DFT results

With PBEsol ΔSCF on r2SCAN+rVV10 geometries, we obtain for an O atom (in a molecule with no bond to the surface; bonded to C; accepting 2 H bonds from O) of intact adsorbed hexafluoroacetylacetone (enol) on SiO2(101) (α-cristobalite, single SiOH: 4.9 nm⁻²) (coverage 0.61 per nm²) (remark: its lab check passed, but had no case like this) a core-level O 1s binding energy (from the vacuum level of the adsorbate-free surface, calibrated to one measured line) of 538.91 eV and a core-level O 1s binding-energy shift (relative to the substrate's own line) of 0.96 eV.
Calculations on the mean line of the regular O atoms inside the monoclinic ZrO2 in a stack of amorphous SiO2 with a monoclinic ZrO2(001) overlayer with PBEsol ΔSCF on HSE06 geometries (remark: one small model of the interface) yield a core-level O 1s binding energy (from the valence band maximum of monoclinic ZrO2, calibrated to one measured line) of 528.32 eV.
With HSE06 ΔSCF on r2SCAN+rVV10 geometries, we obtain for a surface O atom (bonded to Ga and In, and to In of the adsorbate; 0.8 Å below the adsorbate-free surface's top heavy atom; one of 2 alike) beside reacted InEt3 (split into C4H10In (on O) and C2H5 (on In)) on bare non-crystalline InGaZnO4 (coverage 0.86 per nm²) (remark: its lab check passed, but had no case like this; one small patch, and a learned potential made the glass; other products may be lower) a core-level O 1s binding energy (from the vacuum level of the adsorbate-free surface, calibrated to one measured line) of 536.01 eV and a core-level O 1s binding-energy shift (relative to the substrate's own line) of -0.04 eV.
Calculations on a surface O atom (bonded to 3 Ru, and to Ti of the adsorbate; 0.1 Å above the adsorbate-free surface's top heavy atom) beside intact adsorbed Ti(NMe2)4 on (2×2)-O_hcp/Ru(0001) at θ_O = 0.25 (coverage 0.99 per nm²) with RPBE ΔSCF on r2SCAN+rVV10 geometries (remark: its lab check passed, but had no case like this) yield a core-level O 1s binding energy (from the Fermi level, calibrated to one measured line) of 530.91 eV.